{"compound": "reaction of H3O⁺(aq) with the GeO2 model cluster Ge(OH)2F-OGe(OH)3 that hydrolyzes the Ge–O bond", "system": "with 3 extra explicit water molecules and 1 M etchant, via an associative route", "method": "LC-ωPBE-D3(BJ)/SMD//B3LYP-D4", "remark": "this method missed its lab check; in ωB97M-V/SMD it lies below a neighboring minimum, so is no barrier from that side; probably too high, as the hydronium must stay beside the bond", "ΔG(TS3, H transfer) vs. separated reactants at 25 °C [kJ/mol]": 37.9}
{"compound": "the aqueous cleavage of the In-Sb bond of In(OH)2(H2O)-SbH2 (a cluster model of InSb) by water", "system": "3 further explicit waters, in pure water, hydrolysis", "method": "ωB97M-V/C-PCM//B3LYP-D4", "remark": "this method missed its lab check; the metal has fewer neighbors than in many solids, so may react far more easily than its film; the metal may hold too few waters; ωB97M-V's barriers on metals are below measured ones", "ΔG‡ at 25 °C (maximum rise in G from the reactants or any prior minimum) [kJ/mol]": 149.4, "log10 of the per-bond transition state theory rate in s⁻¹ at 25 °C in pure H2O": -13.4}
{"compound": "F_O in amorphous In-Ga-Zn-O (In:Ga:Zn = 4:2:3)", "system": "Fermi level at the conduction band edge, reference states ½F2 and ½O2, oxygen site with original nearest neighbors Zn (2.08 Å) and In (2.11, 2.18, 2.21 Å)", "method": "r2SCAN meta-GGA", "remark": "a learned potential made the glass; not checked against measurements; one site in one model", "formation energy in charge state +1 [eV]": -1.33}
{"compound": "α-quartz silicon(IV) oxide", "space_group": "P3_221, No. 154", "system": "Pb_Si center, charge +1, spin 1/2, about C1 symmetry, nucleus: O with 2 Si at 1.59 to 1.64 Å, 2.49 Å from the atom with the most spin", "method": "PBEsol on HSE06 geometries", "remark": "HSE06, which gave the structure, may spread the hole too far", "¹⁷O hyperfine coupling (Axx + Ayy + Azz)/3 [MHz]": -2.03, "b(¹⁷O) in A∥ = a + 2b [MHz]": -15.7, "nuclear quadrupole coupling constant of ¹⁷O [MHz]": -4.57, "atomic spin population (Voronoi partitioning) [electrons]": 0.096}